Computed values

1. BOC(CF3)(CHC(CF3)(O)) adsorbate on Ir(211): rev-vdW-DF2 closest B(ads)–Ir(surf) contact 2.08 angstrom, closest C(ads)–Ir(surf) contact 2.13 angstrom, closest O(ads)–Ir(surf) contact 1.99 angstrom, B–O bond distance in the adsorbate 1.34 angstrom, r_max(O–C), adsorbate-internal bonds 1.47 angstrom, d_max(C-C) within the adsorbate 1.56 angstrom
2. transition-state structure for vapor-phase formation of Mo(CH2SiH2CH2SiH2Cl)Cl4 from MoCl5 and cyclo-(CH2SiH2CH2SiH2), doublet path; second reactant: a molecular model of a carbosilane ring of two Si; surface modeled: a low-k organosilicate: ωB97X-V bond-breaking Mo···Cl distance 2.48 angstrom, Mayer bond order of the breaking Mo–Cl bond 0.71, bond-breaking Si···C distance 2.20 angstrom, Mayer bond order of the breaking Si–C bond 0.51, forming Mo–C bond length 2.26 angstrom, Mayer bond order (MBO) of the Mo–C bond being formed 0.73